CuAl₂ (copper dialuminide) [I4/mcm, No. 140], freestanding 3.11-nm-thick (110)-oriented thin film, 29 atomic layers, Al termination on both faces, as-cut d12 = 1.35 Å to the subsurface Al layer, ordered H overlayer on the top face, coverage 4.9 atoms nm⁻², T = 300 K, I ∥ [001], atomic-sphere projection by DFT-r2SCAN => percentage of ballistic conductance due to states more than 75% localized within 5 Å of the surface 0.0 %